Computed values

Q: What does HISS give for HfAg2 [P4/nmm, no. 129]?
A: The lowest zone-centre optic mode frequency (negative when imaginary) is 64.84 1/cm.

Task: estimate the WC result for Bi2AsN [P4/mmm] (on the lattice of Y2AsN).
Answer: near-Fermi-level density of states (DOS, window half-width ≈ 0.2 eV) 0.255 states/eV per atom and avg. Fermi velocity v_F 6.259 10⁵ m/s

Task: estimate the MACE-MPA-0 (machine-learned potential) result for NaAuBaSe2 [P2/c, no. 13].
Answer: ΔE_f -1.21 eV/atom

Task: estimate the PET-MAD-S 1.6 (machine-learned potential) result for CsRbSr2P2 [P4mm, no. 99].
Answer: elastic stiffness constant C44 4.23 GPa and ν_H 0.306

Q: What does DFT-LDA give for IBr [P21/c, no. 14]?
A: The theoretical band gap is 0.88 eV.

Task: estimate the r²SCAN+D4 result for Cs3TeO3F3 [R3] (remark: doubtful).
Answer: m_h* (harmonic average over directions) 7.610 m₀

Q: What does TM give for Na2LiTaS4 [P-42m, no. 111]?
A: The ΔE_f is -1.13 eV/atom.

Task: estimate the GGA-PBEsol result for RbAuC2 [P4/mmm] (-1.5% uniaxial strain along [001]).
Answer: lowest zone-centre optic mode frequency (negative when imaginary) 29.77 1/cm, orientationally averaged electronic relative permittivity ε_r,∞ 4.265, mean long-wavelength refractive index 2.065 and birefringence Δn (n_e − n_o) 1.024

Task: estimate the AM05 result for Mg2GaSi [C2].
Answer: near-Fermi-level density of states (DOS, window half-width ≈ 0.4 eV) 0.235 states/eV per atom

Q: What does GGA-PBEsol give for Co2PdAl3 [P4/mmm, no. 123]?
A: The near-Fermi-level density of states (DOS, window half-width ≈ 0.2 eV) is 0.369 states/eV per atom, the shear modulus (VRH average) is 96.21 GPa, the Young's modulus E in the Hill approximation is 245.9 GPa, the elastic stiffness constant C11 is 325.4 GPa, the elastic stiffness constant C12 is 85.71 GPa and the elastic stiffness constant C13 is 151.4 GPa.

Task: estimate the HSE06 hybrid DFT result for ordered Cd0.75Zn0.25Se [R3m, no. 160] (P = 2 GPa).
Answer: dilatation ΔV/V -3.482 %

Task: estimate the GGA-PBEsol result for Au4AgIn [C2/m].
Answer: theoretical band gap 0.00 eV